DFT results

## NbCu2CoAl2 in Pmma, -2% uniaxial strain along [010]
HSE06 results
calculated band gap Eg: 0.00 eV

## TiNiAgAl in F-43m
GGA-PBEsol results
calculated band gap Eg: 0.00 eV

## VPd2 in Immm, ε_biax = +1% in the (010) plane
r2SCAN+SOC results
calculated band gap Eg: 0.00 eV

## LaAuO2 in P2/c
HSE06 results
calculated band gap Eg: 2.11 eV

## scandium dioxide (ScO2) in C2/m, ε_biax = +2.4% in the (001) plane
GGA-PBEsol results
calculated band gap Eg: 3.36 eV

## MnBeSe2 in I-42d
PBEsol+DMFT results
remark: not the ground state
calculated band gap Eg: 3.17 eV

## ordered Cd0.5Hg0.5S0.25Te0.75 in R3m
r²SCAN results
calculated band gap Eg: 0.00 eV

## Sr3PbO4 in Pm-3m, on the lattice of Sr3CaO4
HSE03 results
calculated band gap Eg: 1.91 eV